{"compound": "Al2SbAs", "space_group": "Pmm2", "method": "r²SCAN+rVV10", "incompressibility [GPa]": 66}